DFT (r2SCAN) predicts that BeMgO$_{2}$ in Pmc2$_{1}$ has a mean lattice thermal conductivity at 300 K of 23.24 W/(m K) and a mean lattice thermal conductivity at 300 K with a single isotope of each element of 23.63 W/(m K). DFT-LDA gives InS$_{2}$Sc in R$\bar{3}$m a shear modulus (Hill average) of 34.91 GPa, a Young's modulus (Hill average) of 87.85 GPa, an elastic constant C11 of 109.0 GPa, an elastic constant C12 of 30.00 GPa and an elastic constant C13 of 36.60 GPa. DFT (PBEsol) gives HfPt2Au in I4/mmm (+1% biaxial strain in the (001) plane) a lowest optical phonon at the zone centre (negative if imaginary) of 113.3 cm⁻¹. HISS predicts that CdHg$_{3}$Te$_{4}$ in R3m has a calculated band gap of 0.55 eV. DFT (r2SCAN) predicts that Mg2TaN3 in C2/c has a calculated smallest direct gap of 2.740 eV. hybrid DFT (HSE06) predicts that TiTaSi in P4/nmm (remark: doubtful: the cell is unstable against strain in DFT) has an elastic constant C11 of 190.6 GPa, an elastic constant C12 of 215.5 GPa, an elastic constant C13 of 86.38 GPa, an elastic constant C33 of 373.6 GPa and an elastic constant C44 of 78.83 GPa. DFT-LDA gives CuRu$_{2}$W in Fm$\bar{3}$m an energy of formation of 0.11 eV/atom. PET-OMAD-S+D3(BJ) (machine-learned potential) predicts that BaBi$_{2}$O$_{4}$ in C2/m (+1.2% (100) biaxial strain) has a lowest optical phonon at the zone centre (negative if imaginary) of 41.34 cm⁻¹. DFT (PBEsol) predicts that LaLuO$_{6}$Y$_{2}$ in Pm has a volume of 13.7 Å³/atom. DFT (r2SCAN) predicts that Au$_{3}$PdSc$_{2}$ in P4mm has a lattice constant a of 3.510 Å, a lattice constant c of 8.741 Å, a density of 12.14 g/cm³, a mean distance to the nearest neighbour of 2.843 Å and a mean distance from Sc to its 10 nearest neighbours of 2.878 Å. DFT (r2SCAN) gives Al$_{4}$As$_{3}$Sb in Pmm2 (at 6 GPa) a lowest optical phonon at the zone centre (negative if imaginary) of 65.99 cm⁻¹, a mean lattice thermal conductivity at 300 K of 48.18 W/(m K) and a mean lattice thermal conductivity at 300 K with a single isotope of each element of 48.82 W/(m K). HISS+SOC predicts that W2Mo2Ir3Pt in Cmm2 has a density of states within about 0.2 eV of the Fermi level of 0.437 states/eV per atom.